Q: What does PBEsol give for Tl_Hg in monoclinic Cd₃Hg₂S₃Se₂ (space group C2, No. 5) (1 of 6 replaced)?
A: The substitution energy is 0.44 eV.

Task: estimate the LDA result for Ge substituting for O in alpha-AgGaO2 (space group R-3m) (1 in 14) (remark: doubtful: it includes the strain energy of another functional's geometry).
Answer: substitution energy 7.03 eV

Task: estimate the HSE06 result for Ga substituting for Ge (4-fold site) in Ba2AuIn4Ge3 (space group C222) (1 in 9).
Answer: substitution energy -0.30 eV

Q: What does mBEEF give for Er_Mo in layered hexagonal MgMoN₂ (1 of 8 replaced) (remark: doubtful: it includes the strain energy of another functional's geometry)?
A: The substitution energy is 2.96 eV.

Task: estimate the r²SCAN+rVV10 result for Br substituting for O (site 1 of 2) in SiO2 (space group P6322) (1 in 24) (remark: doubtful: it includes the strain energy of another functional's geometry).
Answer: substitution energy 5.61 eV

Task: estimate the HSE06 result for Zr_Sc (14-fold site) in tetragonal Sc₃VRu₄ (space group P4/mmm, No. 123) (1 of 12 replaced).
Answer: substitution energy -0.39 eV

Q: What does PBEsol give for Ag substituting for Mg in MgBeSn2As4 (space group I-4) (1 in 4)?
A: The substitution energy is 1.54 eV.

Task: estimate the MACE-MPA-0 (machine-learned potential) result for Ge_Al in normal spinel magnesium aluminum oxide (1 of 16 replaced).
Answer: substitution energy 4.78 eV

Task: estimate the LDA result for Si_Co in L12 TaCo₃ (1 of 24 replaced) (remark: doubtful: it includes the strain energy of another functional's geometry).
Answer: substitution energy -0.96 eV

Task: estimate the LDA result for Rh_Y in A-type yttria (space group P3̄m1, No. 164) (1 of 12 replaced) (remark: doubtful: it includes the strain energy of another functional's geometry).
Answer: substitution energy 8.66 eV

Q: What does r²SCAN give for Au_Hf (15-fold site) in hexagonal Hf₅Ge₃ (space group P6₃/mcm, No. 193) (1 of 20 replaced)?
A: The substitution energy is 1.56 eV.

Q: What does r²SCAN+SOC give for Si_V (12-fold site) in tetragonal V₅Se₄ (space group I4/m, No. 87) (1 of 15 replaced) (remark: doubtful: it includes the strain energy of another functional's geometry)?
A: The substitution energy is 0.79 eV.

Task: estimate the r²SCAN result for Cu substituting for Au in PdAu (space group R-3m) (1 in 16) (remark: doubtful).
Answer: substitution energy -0.09 eV

Task: estimate the optB88-vdW result for S_Te in hexagonal SrPdTe (space group P6₃/mmc, No. 194) (1 of 18 replaced) (remark: doubtful: it includes the strain energy of another functional's geometry).
Answer: substitution energy -0.51 eV

Q: What does r²SCAN+rVV10 give for Ta_Hf in monoclinic HfTiTe₄ (space group P2/m, No. 10) (1 of 4 replaced)?
A: The substitution energy is 1.83 eV.

Q: What does SevenNet-0 (machine-learned potential) give for Sb_Te (next to 1 Be and 3 Zn) in trigonal Be₂HgZnTe₄ (space group P3m1, No. 156) (1 of 16 replaced)?
A: The substitution energy is 0.90 eV.

Task: estimate the PBEsol result for Cd substituting for Ta (4-fold site) in Ta5Si3 (space group Fmmm) (1 in 20).
Answer: substitution energy 3.08 eV

Task: estimate the HSE06 result for Sb_Bi in cubic BaBi₃ (space group Pm3̄m, No. 221) (1 of 24 replaced) (remark: doubtful: it includes the strain energy of another functional's geometry).
Answer: substitution energy 0.10 eV

Q: What does r²SCAN give for Hf_Ti (site 1 of 2) in D024 TiPd₃ (space group P6₃/mmc, No. 194) (1 of 12 replaced)?
A: The substitution energy is -0.77 eV.

Task: estimate the r²SCAN+D3(BJ)-ATM result for In_Si (next to 4 Nb, 9 Si and 1 Ti) in orthorhombic TiNb₂Si₆ (space group C222, No. 21) (1 of 24 replaced) (remark: doubtful: it includes the strain energy of another functional's geometry).
Answer: substitution energy 1.82 eV

Q: What does rVV10 give for Sn substituting for As in Sb2AsS2 (space group C2/m) (1 in 6)?
A: The substitution energy is 0.65 eV.

Task: estimate the vdW-DF3-opt2 result for In substituting for Ga in Nb2GaC (space group R-3m) (1 in 7).
Answer: substitution energy 0.50 eV

Task: estimate the HSE06 result for Y_La in orthorhombic La₂Au₃GaAl₄ (space group C222, No. 21) (1 of 6 replaced) (remark: doubtful: it includes the strain energy of another functional's geometry).
Answer: substitution energy 0.38 eV

Q: What does PBEsol give for Pt_Ni in orthorhombic CoPd₂Ni (space group Cmmm, No. 65) (1 of 8 replaced)?
A: The substitution energy is -0.13 eV.